{"formula": "hydroxylated m-HfO2(-111) with terminal and bridging OH coverages of 2.3 and 2.3 nm⁻²", "case": "O atom (in C6H14O3V; bonded to C and V, and to Hf of the surface; one of 2 alike) of the adsorbed product of the step O-H* + VO(OiPr)3 → O-VO(OiPr)2* + iPrOH, coverage 0.76 per nm²", "xc": "PBEsol ΔSCF on r2SCAN+rVV10 geometries", "remark": "its lab check passed, but had no case like this; the product may have lower forms", "EB(O 1s) (adsorbate-free surface E_vac = 0, calibrated to one experimental line) [eV]": 536.77, "O 1s BE shift from the substrate signal [eV]": 1.43}